Within r2SCAN on r2SCAN+rVV10 geometries, a surface O atom (bonded to Si; accepting 2 H bonds from O; 0.6 Å below the adsorbate-free surface's top heavy atom) beside reacted 1,3-dimethylimidazol-2-ylidene (turned into C5H9N2 (with H from the slab, with no bond to the surface)) on amorphous SiO2 with 4.1 OH groups/nm² (coverage 0.69 per nm²) (remark: one small patch, and a learned potential made the glass; the surface is metastable, as it has a lower form; other products may be lower) is found to have a Bader charge on O in the ground state of -1.53 e and a Q_Bader of O (final state, incl. core-hole charge) of -0.84 e.

Within HSE06 on r2SCAN geometries, an O atom (bonded to 2 In, 1 Ga and 1 Zn; 2.59 Å from the defect) at an O vacancy holding two H (charge +2; as one H on metal and a hydroxyl; the missing O was bonded to 2 In and 2 Zn; nearest metals In at 2.0 Å, In at 2.2 Å, Zn at 2.2 Å, Zn at 2.3 Å and Ga at 3.4 Å) in InGaZnO4 (amorphous, low density, 5.24 g/cm³) (remark: such values missed their lab check; a learned potential made the glass) is found to have an electric quadrupole coupling constant C_Q of the O-17 nucleus of 2.49 MHz.

Within CCSD(T)//ωB97X-D3(BJ), the gas-phase dissociation ClCO → CCl + O (remark: not checked against measurements) is found to have a bond dissociation energy (BDE) at 0 K of 7.14 eV.

Within HSE06 ΔSCF on r2SCAN+rVV10 geometries, an I atom (in HfI3; bonded to Hf) of reacted HfI4 (split into HfI3 (on Hf and O) and I (on Hf)) on hydroxylated monoclinic HfO2(-111) surface (2.3 terminal OH/nm², 2.3 bridging OH/nm²) (coverage 0.76 per nm²) (remark: its lab check passed, but had no case like this; other products may be lower) is found to have a binding energy Eb of the iodine 3d5/2 level with respect to the vacuum level of the surface without adsorbates (calibrated to one measured line) of 624.28 eV.

Within RPBE//r2SCAN+rVV10, the etch step (*Si)3SiF + HF(g) + H2O(g) → (*Si)2SiF2 + *SiH + H2O(g) (HF breaking the Si-Si back bond, with H2O as the proton's relay) on Si(111), with one H on each top Si atom (1.15 nm² cell) (remark: not checked against measurements; other bonds change too) is found to have a net reaction energy including product desorption, relative to the separated reactants of -0.03 eV, a final-state energy before desorption, relative to the separated reactants of -0.04 eV and a ΔE_des of the gaseous product of 0.01 eV.

Within ωB97M-V//ωB97X-D3(BJ), gaseous IrBr3 (name: iridium tribromide) (remark: not checked against measurements; a ground state's spin is unsure) is found to have an adiabatic ionization potential of 9.28 eV, an EA_ad of 3.56 eV and a vertical electron detachment energy of the anion of 3.69 eV.

Within transition-state theory on r2SCAN+rVV10, bis(ethylcyclopentadienyl)ruthenium adsorbed on a full inhibitor layer of pivalic acid (bound by tBuCOOH + NH2* → C5H9O2* + NH3; 3.4 per nm²), less one molecule per cell, on amorphous Si3N4 with 4.3 NH2 and 4.3 NH per nm² (1.16 nm² cell, gas at 10 Pa) (remark: not checked against measurements; one patch of a glass that a learned potential made; the slab has a lower form; with estimated vibrations) is found to have a log10(equilibrium coverage) of the molecularly adsorbed species at 250 °C, as a fraction of sites and with reactions neglected of -7.1.

the reaction SiH2OC(CH3)(CHC(CH3)(O))* → acac* + SiH2* on Mo(110) (acac: acetylacetonate) was studied in rev-vdW-DF2, where its breaking O-Si bond distance at the TS equals 2.23 Å, its magnitude of the imaginary vibrational wavenumber at the saddle point, slab kept rigid equals 83 cm^-1, its net charge on the adsorbate at the saddle point (Bader partitioning) equals -1.86 e and its change in forward activation energy on including zero-point energy equals -0.02 eV.